Compound & Space group & System & Functional & Remark & Result \\
\hline
Ca$_3$Ge$_4$ & P6$_3$/m & interstitial hydrogen atom ($\mathrm{H_{i}}$) & HSE06 & further charges may be stable & transition level (+/-) above E$_v$ 0.48 eV; transition level (+/-) below E$_c$ 0.22 eV \\
diamond (carbon) & - & aluminum–arsenic defect pair ($\mathrm{Al_{C}}$–$\mathrm{As_{C}}$) & HSE06 & - & double donor level (2+/+) above E$_v$ 0.52 eV; double donor level (2+/+) below E$_c$ 4.78 eV; donor level (+/0) above E$_v$ 1.10 eV; donor level (+/0) below E$_c$ 4.20 eV \\